Calculated properties

Mg3RhAg2, (101) film, about 9 Å thick (on the ordered crystal's own axes) / GGA-PBEsol / unit cell dimension a 3.154 Å / unit-cell edge length b 10.52 Å / avg. NN distance r_NN 2.714 Å / separation of the outermost nuclei along the surface normal 8.184 Å
ScNbO4 (Pnc2, #30), Mo_{Nb} center, 1 in 4 / r²SCAN / unit cell dimension a 5.084 Å / unit-cell edge length b 4.808 Å / unit cell dimension c 5.704 Å / doped-site bond distance d_avg, averaged over the 4 nearest neighbours 1.894 Å / ΔV_atom/V_atom -0.512 %